Calculated properties

When an isolated sheet of ordered W0.5Mo0.5SSe (Cm) (thickness 1 layer) is calculated with DFT (LDA), the electron affinity is 4.2 eV. We ran DFT-PBEsol on the (010) surface of SnSi2N4 (P21/m) (6.1 Å film) and found that its electron affinity is 5.2 eV. When an isolated sheet of ordered W0.5Mo0.5Te2 (Pmma) (3-layer slab) is calculated with DFT (LDA), the electron affinity is 4.1 eV. When tetragonal strontium hafnate(100) surface (11.6 Å thick layer) is calculated with DFT-PBE, the electron affinity is 2.2 eV. When BiSbSe3(100) surface (Pnma) (17.4 Å thick layer) is calculated with DFT-HSE06, the electron affinity is 4.3 eV. When a sheet of InGaSe2 (P63mc) (3 layers) is calculated with HSE06@PBE (remark: doubtful), the electron affinity is 4.1 eV. When tetragonal germania(101) surface (4.8 Å thick layer) is calculated with DFT-PBE, the electron affinity is 5.5 eV. We ran DFT-PBEsol on ordered Ga0.5Al0.5P0.5Sb0.5(11-20) surface (P3m1) (4.1 Å thick layer) and found that its electron affinity is 3.9 eV. When ordered In0.4Ga0.4Al0.2P(010) surface (Imm2) (6.0 Å thick layer) is calculated with TPSS, the electron affinity is 4.9 eV. When ordered Ge0.5Si0.5O2(010) surface (P21/c) (8.6 Å thick layer) is calculated with vdW-DF-cx, the electron affinity is 5.5 eV. When an isolated sheet of PbSnO2 (P4/nmm) (5-layer slab) is calculated with revPBE+D3(BJ) (remark: doubtful), the electron affinity is 2.4 eV. When monoclinic hafnia(001) surface (P21/c) (5.2 Å thick layer) is calculated with DFT-r2SCAN (remark: doubtful: the cells may differ in a second way, such as a distortion that only some of them made, so their differences needn't come from the stated change), the electron affinity is 2.6 eV. As measured, HfO2 (phase not stated) has an electron affinity of 2.5 eV. We ran DFT-PBE on the (111) surface of Sr2FeH6 (Fm-3m) (12.9 Å film) (remark: doubtful) and found that its electron affinity is 1.2 eV. We ran DFT (LDA) on ordered Sn0.5Si0.5O2(010) surface (Cmmm) (6.4 Å thick layer) and found that its electron affinity is 6.2 eV. When an isolated sheet of orthorhombic antimony sulfide (2-layer slab) is calculated with r2SCAN+D3(BJ), the electron affinity is 4.1 eV. When ordered GaAs0.5Sb0.5(010) surface (Pmc21) (7.3 Å thick layer) is calculated with vdW-DF-cx, the electron affinity is 4.0 eV. We ran HSE06@PBE on an isolated sheet of SnSeS (P1) (2-layer slab) (remark: doubtful) and found that its electron affinity is 5.1 eV. When the (010) surface of ScGaN2 (Pmmn) (4.5 Å film) is calculated with revTPSS, the electron affinity is 2.1 eV. We ran DFT-PBE on Al2CS(11-20) surface (R3m) (10.4 Å thick layer) and found that its electron affinity is 3.8 eV. When ordered YGa0.5Al0.5N2(010) surface (Cm) (3.5 Å thick layer) is calculated with DFT-r2SCAN, the electron affinity is 1.8 eV. When wurtzite indium nitride(11-20) surface (P63mc) (7.2 Å thick layer) is calculated with DFT-PBEsol, the electron affinity is 4.9 eV. Measurements on InN (P63mc) find an electron affinity of 5.8 eV. When an isolated sheet of zirconium diselenide is calculated with HSE06@PBE, the electron affinity is 4.7 eV. When an isolated sheet of HfSSe (P3m1) (3-layer slab) is calculated with HSE06@PBE (remark: doubtful), the electron affinity is 4.7 eV. When an isolated sheet of Ga3Se2S is calculated with DFT (LDA), the electron affinity is 3.8 eV. We ran DFT (LDA) on In3PAs2(010) surface (Imm2) (12.7 Å thick layer) and found that its electron affinity is 4.4 eV. When the (010) surface of CaCd2C3N6 (C2/m) (5.3 Å film) is calculated with DFT-PBEsol, the electron affinity is 2.8 eV. We ran DFT-PBEsol on cesium nickel chloride(11-20) surface (P63/mmc) (14.2 Å thick layer) and found that its electron affinity is 4.7 eV. When ordered YSc0.5In0.5N2(010) surface (Cm) (8.4 Å thick layer) is calculated with DFT-PBE, the electron affinity is 2.6 eV. When Al4BiAs2Sb(11-20) surface (R3m) (4.3 Å thick layer) is calculated with DFT-PBE, the electron affinity is 3.6 eV. When wurtzite gallium phosphide(11-20) surface (P63mc) (5.7 Å thick layer) is calculated with PBEsol+D3(BJ), the electron affinity is 4.6 eV. Measurements on GaP (cubic, F-43m) find an electron affinity of 4 eV. When ordered In0.75Ga0.25N(010) surface (Cm) (5.2 Å thick layer) is calculated with PBEsol+D3(BJ), the electron affinity is 4.7 eV. We ran DFT-r2SCAN on ordered AlP0.5As0.5(11-20) surface (R3m) (11.8 Å thick layer) and found that its electron affinity is 4.4 eV.